Computed values

* amorphous In-Ga-Zn oxide (In:Ga:Zn = 1:1:4), O atom (bonded to 1 In, 1 Ga and 2 Zn; to 1 Ga and 2 Zn without the defect; 3.86 Å from the defect) at interstitial H (charge +1; as a hydroxyl; nearest metals Zn at 2.3 Å, Zn at 2.4 Å, Zn at 2.4 Å, In at 2.5 Å and Zn at 2.6 Å): r2SCAN meta-GGA (remark: not checked against measurements; a learned potential made the glass; includes a lasting rearrangement of the glass; without the cell's charged background, about 0.2 eV higher per unit of positive charge; with the core hole its sign may differ) initial-state O 1s binding-energy shift (relative to its element's mean in the defect-free film) 0.18 eV, initial-state O 1s binding-energy shift (relative to the same atom without the defect) 0.38 eV
* one W atom replacing one Si atom 4.4 Å under the Si-terminated (111) face of TiSi2 in the C54 structure, axes a < b < c: rev-vdW-DF2 (remark: this method missed its lab check on pure metals; the clean surface is partly reconstructed) substitution energy (W taken from solid W, Si returned to solid Si) 1.95 eV